First-principles data

At the TASK level, an As vacancy with 2 added H near the interface of Al<sub>2</sub>O<sub>3</sub> on Ga-terminated GaAs(001) (1.7 Å beneath interface 1 in GaAs, upper cation-terminated (001) GaAs–Al<sub>2</sub>O<sub>3</sub> interface) (remark: one site in one model; a metastable level in HSE06; the passivant doesn't stay bonded at the defect; the defect moves or rebonds away from this site; includes a wider rearrangement of the stack; its depth differs with its charge; the same calculation in HSE06 missed its lab check) shows a Fermi level position above the GaAs VBM where the stable charge state changes between +3 and +2 of 0.62 eV.
According to TASK, Ga substituting for As near the interface of HfO<sub>2</sub> on GaAs(110) (site 3.1 Å inside GaAs from interface 1, where the upper (110) face of GaAs meets HfO<sub>2</sub>, with 4 Ga nearest neighbours) (remark: one site in one model; one charge is only metastable; the same calculation in HSE06 missed its lab check) has a Fermi level position above the GaAs VBM where the stable charge state changes between +1 and 0 of -0.03 eV.